DFT results

the reaction PtSi(s) + Pt(CH2CHCH2)2(g) → Pt2Si(s) + 7/2 C(s) + 5/2 CH4(g) was studied in rev-vdW-DF2 (remark: this method missed its lab check, putting depositions too far uphill), where its ZPE-uncorrected reaction energy (electronic energies only) equals -4.88 eV, its reaction free energy at 200 °C with each gas at 1 bar equals -5.68 eV, its reaction free energy at 300 °C with each gas at 1 bar equals -5.83 eV and its reaction free energy at 400 °C with each gas at 1 bar equals -5.97 eV.

Within r2SCAN+rVV10//rev-vdW-DF2, the reaction MoCl4(g) + 2 H2O(g) → Mo(s) + O2(g) + 4 HCl(g) (remark: this method missed its lab check, putting depositions too far uphill) is found to have a ZPE-uncorrected reaction energy (electronic energies only) of 5.80 eV, a reaction free energy at 200 °C with each gas at 1 bar of 4.36 eV, a reaction free energy at 300 °C with each gas at 1 bar of 4.13 eV and a reaction free energy at 400 °C with each gas at 1 bar of 3.90 eV.